With PBEsol, we obtain for Zr_La in LaB6 (Pm-3m) (1/4 substitution) a ΔE_sub of 3.15 eV.
With PBEsol, we obtain for neutral V_As (site 2 of 2) in Al4PSbAs2 (I-4) (32-atom cell, chemical potentials of the pure elements) a ΔEf of 3.62 eV.
Calculations on Ga2Al4SbPAs4 (C222) with r2SCAN (remark: doubtful: it includes the strain energy of another functional's geometry) yield a ΔHf of -0.51 eV per atom.
With SevenNet-l3i5 (machine-learned potential), we obtain for TaSiC2(11-20) (P6_3mc) (8.1 Å thick) a surface formation energy of 1.74 J/m2.
With HSE06, we obtain for an atomically thin sheet of VReSe4 an EA of 4.04 eV.
Calculations on an atomically thin sheet of BiSbTe3 (R3m) (1 ML) with HSEsol (remark: doubtful) yield an EA of 4.44 eV.
With PBE, we obtain for the (010) surface of CoPd2Ni3 (Amm2) (5.6 Å film) a ⟨dNN⟩ of 2.455 angstrom, a slab thickness d between the centres of the outermost atoms of 3.965 angstrom and a minimum interatomic distance of 2.352 angstrom.
With PBE, we obtain for Se_As (next to 3 Al and 1 Ga) in Ga3Al2P3As2 (Cm) (1/6 substitution) a ΔE_sub of 0.48 eV.
Calculations on P_Si (site 3 of 4) in SnSi4C5 (R3m) (1/16 substitution) with r²SCAN+rVV10 (remark: doubtful) yield a total spin magnetic moment of the cell of 0.116 μB and a maximum local spin moment of 0.002 μB.
With r2SCAN, we obtain for In5PSb4 (R3m) (remark: doubtful) a N(E) within ~0.4 eV of EF of 0.035 states/eV per atom.
With PBE, we obtain for Mg2SnO4(100) (Pbam) (5.2 Å thick) a calculated min. direct gap of 2.172 eV.
Calculations on YCoC2(010) (Amm2) (9.0 Å thick) with revPBE (remark: doubtful: it includes the strain energy of another functional's geometry) yield a surface formation energy of 2.14 J/m2.